Calculated properties

| Formula | Space group | System | Theory | Remark | ΔE_sub [eV] |
|---|---|---|---|---|---|
| Y₂Pd₃AgAl₄ | No. 21 | gold substitutional on palladium (4-fold site), 1 of 9 replaced | r²SCAN+SOC | doubtful: it includes the strain energy of another functional's geometry | 0.2 |
| Ag₆Zn₆Sn | No. 12 | magnesium substitutional on zinc (site 1 of 2), 1 of 12 replaced | HSE06 hybrid DFT | - | -0.1 |
| Al4PAs2Sb | Amm2 | Te substituting for As, 1 in 12 | r2SCAN meta-GGA | doubtful | 1.1 |
| NaBeAs | No. 194 | strontium substitutional on sodium, 1 of 8 replaced | rev-vdW-DF2 | doubtful: it includes the strain energy of another functional's geometry | -0.5 |
| Li₇AuN₂ | No. 65 | carbon substitutional on nitrogen, 1 of 12 replaced | SevenNet-0 (machine-learned potential) | - | 3.5 |
| Pb₅CdSe₃Te₃ | No. 156 | sulfur substitutional on tellurium (site 3 of 3), 1 of 12 replaced | DFT-LDA | doubtful: it includes the strain energy of another functional's geometry | -0.3 |
| BaSrPt | F-43m | Pd substituting for Pt, 1 in 8 | rev-vdW-DF2 | doubtful: it includes the strain energy of another functional's geometry | 0.7 |
| Ba2CaF6 | Immm | Cs substituting for Ba, 1 in 8 | DFT (PBEsol) | - | 6.7 |